Computed values

surface reaction CH3CH_ads → CH2CH_ads + H_ads on single-crystal Ir(211)
functional: rev-vdW-DF2
remark: this method missed its lab check
activation barrier relative to the adsorbed reactant: 0.25 eV

gaseous Mg(NEtMe)(OH), name: (ethylmethylamido)(hydroxo)magnesium
functional: binary-encounter-Bethe (BEB) theory on Hartree-Fock orbitals with an ωB97M-V threshold
remark: not checked against measurements
total electron-impact ionization cross section at 50 eV: 14.1 Å²
total electron-impact ionization cross section at 70 eV: 15.0 Å²
total electron-impact ionization cross section at 100 eV: 14.6 Å²
total electron-impact ionization cross section at 200 eV: 11.6 Å²
total electron-impact ionization cross section at 500 eV: 6.84 Å²
total electron-impact ionization cross section at 1000 eV: 4.15 Å²

layer of Br adatoms on the (110) surface of W, periodic surface cell of 1.14 square nanometres
functional: optB88-vdW//rev-vdW-DF2
average formation energy per adsorbate at a coverage of 0.9 nm⁻², relative to gas-phase Br2: -2.62 eV
average formation energy per adsorbate at a coverage of 2.6 nm⁻², relative to gas-phase Br2: -2.65 eV
average formation energy per adsorbate at a coverage of 3.5 nm⁻², relative to gas-phase Br2: -2.66 eV
average formation energy per adsorbate at a coverage of 5.3 nm⁻², relative to gas-phase Br2: -2.59 eV
average formation energy per adsorbate at a coverage of 7.0 nm⁻², relative to gas-phase Br2: -2.46 eV
average formation energy per adsorbate at a coverage of 7.9 nm⁻², relative to gas-phase Br2: -2.32 eV

amorphous InGaZnO4 (a-InGaZnO4), O atom (bonded to 3 In; 1.93 Å from the defect) at interstitial H (charge -1; as a hydroxyl; nearest metals Ga at 2.3 Å, In at 2.8 Å, In at 2.9 Å, In at 3.2 Å and In at 3.3 Å)
functional: r2SCAN
remark: such values missed their lab check; a learned potential made the glass; it may ionize in a larger cell; metals trap two of the electrons, and in HSE06 such forms are almost never as stable as charge +1
C_Q (e²qQ/h) of ¹⁷O: 4.03 MHz
EFG asymmetry parameter η: 0.32

H_i point defect near the interface of a-HfO2 on a-InGa3Zn2O8, site in a-InGa3Zn2O8 at 0.6 Å from interface no. 2, bound to 1 O in the +1 state and to 1 Ga plus 1 Hf in the -1 state
functional: HISS
remark: one site in one model; shallow levels aren't counted
most stable charge state over the full EF range of the a-InGa3Zn2O8 bandgap: 1 e

reaction AlI* → Al* + I* on Al/Ni-terminated NiAl(110) precovered with 3.2 I per nm², periodic surface cell of 0.94 square nanometres
functional: harmonic transition-state theory on optB88-vdW//rev-vdW-DF2
remark: the same calculation in rev-vdW-DF2 missed its lab check on clean surfaces' barriers; the barrier may be too high, as the path starts above the reactants' lowest state; an earlier saddle may be higher
log10 of the forward rate constant in s⁻¹ at 200 °C: -0.5
log10 of the forward rate constant in s⁻¹ at 300 °C: 1.9
log10 of the forward rate constant in s⁻¹ at 400 °C: 3.6
base-10 logarithm of the per-site reverse rate constant in s⁻¹ at 300 °C and unit coverages: 7.0

water attack on SiF3-H with Si–H bond rupture in aqueous media, pure water, 3 explicit water molecules added, via the associative pathway
functional: LC-ωPBE-D3(BJ)/SMD//B3LYP-D4
remark: this method missed its lab check; in ωB97M-V/SMD it lies below a neighboring minimum, so is no barrier from that side
free energy of the hydrogen-transfer transition state TS2 with respect to the isolated reactants at 25 °C: -0.2 kJ/mol

zincblende AlSb, Fe incorporated on the Al sublattice (Fe_{Al})
functional: DD-RSH-CAM
remark: this method missed its lab check on levels
zero-phonon line (ZPL) for electron capture at q = 0: 1.53 eV
reorganization energy for electron capture by the q = 0 defect: 0.11 eV
mean energy of the phonons coupled to electron capture by a center of charge 0: 34 meV
lower bound on the HR factor for electron capture at charge 0: 3.2
classical barrier for electron capture by multiphonon emission at a center of charge 0: 4.66 eV
PL band maximum ħω_max for radiative capture of a CBM electron in charge state 0: 1.42 eV

RuAl (space group Pm-3m, cubic), slip along [001] on the (110) plane, 3% compressive strain normal to the plane, including the work done against the constant normal stress
functional: r2SCAN
magnitude of the slip vector: 2.983 Å

Ru atom inserted into amorphous Ru70Ta30, geometry-optimized from the largest cavities, site average
functional: r2SCAN
remark: not checked against measurements; a learned potential made the glass; other atoms move most in some hops
dissolution energy at the saddle point of the lowest-barrier hop, relative to bulk Ru: 1.91 eV

MgPd5P (space group P4/mmm)
functional: r2SCAN + Boltzmann transport
remark: this method missed its lab check
ρa(673 K), phonon-limited: 30.1 μΩ·cm
phonon-limited electrical resistivity along c at 673 K: 20.6 μΩ·cm
ρph,avg at 673 K (average over directions): 26.1 μΩ·cm

the gas-phase ion-pair formation e⁻ + AlMe2(NiPr2) → AlMe(NiPr2)⁺ + CH3⁻ + e⁻
functional: B2GP-PLYP-D3(BJ)//ωB97X-D3(BJ)
remark: not checked against measurements
thermochemical threshold at 0 K: 9.02 eV

migration of the C atom from a deeper site toward the Si-terminated (110) surface of Mo3Si, areal density 1.5 C atoms/nm², from the strongest binding site no more than 2.15 Å below the surface to the strongest one on it
functional: r2SCAN+rVV10 on rescaled rev-vdW-DF2 geometries
remark: not checked against measurements
overall activation barrier Ea (not ZPE-corrected): 0.61 eV

the aqueous cleavage of the Si-H bond of SiH(SiH3)2-H (a cluster model of silicon) by HF with HCl, 3 further explicit waters, etchant at 1 mol/L, its parts already together, direct path with no adduct
functional: ωB97M-V/SMD//B3LYP-D4
remark: this method missed its lab check
gas-phase electronic contribution to ΔG‡ at 25 °C: 50.1 kJ/mol
implicit solvation term in ΔG‡ (25 °C): -3.2 kJ/mol
ZPE correction to the activation free energy at 25 °C: -0.5 kJ/mol
thermal enthalpy contribution to ΔG‡ at 25 °C: 1.7 kJ/mol
−TΔ‡S (25 °C): 47.8 kJ/mol

V_O with added N near the a-SiO2/a-InGaZnO4 interface (model 2), a-InGaZnO4 side of interface 1, d = 0.5 Å
functional: HSE06
remark: one site in one model; a metastable level; includes a wider rearrangement of the stack; this method missed its lab check
+3/+2 trap level above the valence band edge of amorphous InGaZnO4: 1.00 eV
+2/+1 trap level above the valence band edge of amorphous InGaZnO4: 1.33 eV

V + W system (two neutral atoms in free space), pair energy minus the sum of the isolated-atom energies, lowest state found
functional: scalar-relativistic r2SCAN
remark: not checked against measurements; r2SCAN's free V atom has a configuration that isn't the lowest in CCSD(T); lacks spin-orbit coupling, which matters here
pair interaction energy at an interatomic distance of 1 Å: 121.2 eV
pair interaction energy at an interatomic distance of 1.1 Å: 70.00 eV
pair interaction energy at an interatomic distance of 1.2 Å: 39.24 eV
pair interaction energy at an interatomic distance of 1.3 Å: 20.66 eV
pair interaction energy at an interatomic distance of 1.4 Å: 9.708 eV
pair interaction energy at an interatomic distance of 1.5 Å: 3.575 eV